Simulation summary

Ir3RhIn4 (space group I4/mmm), (100) surface plane, 4.6 Å thick film | GGA-PBEsol | E_surf: 1.42 J m⁻²
RhNi3Si2 (space group Pmc21), (110) surface, 9.6 Å film | PET-OMat-S (machine-learned potential) | E_surf: 2.29 J m⁻²
Nb4InTe4Se4 (space group F-43m), (001) surface plane, 16.5 Å thick film | BEEF-vdW (remark: doubtful: it includes the strain energy of another functional's geometry) | E_surf: 0.22 J m⁻²
CaAg2Se2 (space group P-3m1), (11-20) surface plane, 6.4 Å thick film | GGA-PBEsol | E_surf: 0.58 J m⁻²
MnFe7 (space group Cmmm), (010) surface plane, 3.9 Å thick film | MEAM (force field) | E_surf: 2.24 J m⁻²
BaCaCdAsBi (space group Cmc2_1), (100) surface plane, 6.8 Å thick film | GGA-PBEsol | E_surf: 0.72 J m⁻²
TaNbC2 (space group P4/nmm), (100) surface plane, 4.7 Å thick film | r²SCAN | E_surf: 3.50 J m⁻²
AlGeO3 (space group P-31m), (10-10) surface, 8.4 Å film | vdW-DF (remark: doubtful: it includes the strain energy of another functional's geometry) | E_surf: 1.39 J m⁻²
NiAgCu5 (space group I4mm), (100) surface plane, 5.3 Å thick film | GGA-PBEsol | E_surf: 1.82 J m⁻²
Ta10Ge7 (space group P-31m), (11-20) surface plane, 7.7 Å thick film | r²SCAN | E_surf: 2.11 J m⁻²
Rh4Co (space group I4/m), (110) surface plane, 12.5 Å thick film | HISS (remark: doubtful: it includes the strain energy of another functional's geometry) | E_surf: 1.82 J m⁻²
CoNi2Cu5 (space group R3m), (11-20) surface plane, 3.7 Å thick film | PET-OMat-S (machine-learned potential) | E_surf: 2.00 J m⁻²
Li2O (space group Pnma), (010) surface, 9.3 Å film | GGA-PBEsol | E_surf: 0.87 J m⁻²
HgZn4S2Te3 (space group R3m), (11-20) surface plane, 8.3 Å thick film | GGA-PBEsol | E_surf: 0.16 J m⁻²
Ba2ScO4 (space group I4/mmm), (001) surface plane, 13.2 Å thick film | r2SCAN+rVV10 | E_surf: 0.67 J m⁻²
Au5Ag2Al (space group Pbam), (100) surface, 11.2 Å film | r²SCAN (remark: doubtful: it includes the strain energy of another functional's geometry) | E_surf: 0.98 J m⁻²